Calculated properties

| Crystal | Symmetry | System | Method | Remark | Result |
|---|---|---|---|---|---|
| CrMoO3 | R-3c | - | v2-sregTM | - | density of states within about 0.2 eV of the Fermi level 0.844 states/eV per atom; spin polarisation near the Fermi level 11.73 %; largest spin moment on one atom 3.428 μB |
| tetragonal SnCdTeSe | P4/mmm, No. 123 | at a pressure of 2 GPa | PBEsol | - | density of states within about 0.2 eV of the Fermi level 0.181 states/eV per atom; mean Fermi velocity 7.779 10⁵ m/s |
| AuGe4 | Ccce | - | HSE06 | doubtful: the k-mesh, or the interpolation on it, may be too coarse | density of states within about 0.2 eV of the Fermi level 0.362 states/eV per atom |
| MoIr7 | P-6m2 | - | PBEsol+SOC | - | density of states within about 0.2 eV of the Fermi level 0.972 states/eV per atom |
| rhombohedral MgScS$_{2}$ | R$\bar{3}$m, No. 166 | - | PBEsol | - | density of states within about 0.2 eV of the Fermi level 0.416 states/eV per atom; mean Fermi velocity 4.682 10⁵ m/s; shear modulus (Hill average) 57.34 GPa; Young's modulus (Hill average) 142.1 GPa; elastic constant C11 165.4 GPa; elastic constant C12 48.69 GPa |
| rhombohedral Sn$_{3}$Zn$_{2}$Te$_{5}$ | R$\bar{3}$m, No. 166 | - | HSE06 | - | density of states within about 0.2 eV of the Fermi level 0.105 states/eV per atom |
| In2BiSe | P4/mmm | - | optB86b-vdW | - | density of states within about 0.2 eV of the Fermi level 0.385 states/eV per atom; mean Fermi velocity 9.041 10⁵ m/s |
| tetragonal MgCuSTe | P4/mmm, No. 123 | at a pressure of 4.5 GPa | SCAN | - | density of states within about 0.2 eV of the Fermi level 0.370 states/eV per atom; mean Fermi velocity 5.565 10⁵ m/s |
| tetragonal PdNiAu$_{6}$ | I4/mmm, No. 139 | ε$_{biax}$ = -2% in the (001) plane | LDA | - | density of states within about 0.2 eV of the Fermi level 0.534 states/eV per atom |
| Nb2AuAl | I4/mmm | - | rSCAN | - | density of states within about 0.2 eV of the Fermi level 0.698 states/eV per atom; mean Fermi velocity 4.226 10⁵ m/s |
| tetragonal VPd$_{7}$ | I4/mmm, No. 139 | ε$_{biax}$ = +3% in the (110) plane | LAK | doubtful: the average over energy may be far from the value at the Fermi level itself, and can even change the other way | density of states within about 0.2 eV of the Fermi level 0.891 states/eV per atom |
| rhombohedral Mn$_{2}$Fe$_{2}$Ni$_{3}$ | R3m, No. 160 | at a pressure of 10 GPa | PBEsol | - | density of states within about 0.2 eV of the Fermi level 1.491 states/eV per atom; spin polarisation near the Fermi level -8.21 %; largest spin moment on one atom 1.570 μB |